cluster of 6 Ti atoms on α-cristobalite SiO$_2$(101) with 4.9 surface F per nm², unreacted with the surface by HSE06+D3(BJ)//r2SCAN+rVV10 (remark: the same calculation in r2SCAN+rVV10 missed its lab check; may include a change of the surface itself; an atom lies within the surface; rests on an intact structure that is metastable against reacting with the surface; the program warned about an electronic state; the flat form isn't level) -> energy of the heaped or upright form less the flat-lying form -1.56 eV
cluster of 2 Ag atoms on TiN(111) where the next N layer is replaced in full by O, unreacted with the surface by PBEsol (remark: the same calculation in r2SCAN+rVV10 missed its lab check; an idealized termination) -> energy of the heaped or upright form less the flat-lying form 0.03 eV
Mo_3 cluster supported on a MoTe$_2$ monolayer, unreacted with the surface by PBEsol (remark: the same calculation in r2SCAN+rVV10 missed its lab check; the flat form isn't level) -> energy of the heaped or upright form less the flat-lying form 0.27 eV
W_6 cluster supported on a WSe$_2$ monolayer, unreacted with the surface by rev-vdW-DF2 (remark: the same calculation in r2SCAN+rVV10 missed its lab check) -> energy of the heaped or upright form less the flat-lying form -2.75 eV